Calculated properties

- Br3 I3 Rb2 S1 (space group R3m), Sr_Rb (site 1 of 2), doped with 25% strontium: HSE06 calculated widest DOS gap near the Fermi level EF 0.917 eV, calculated energy gap between occupied and unoccupied states 0.000 eV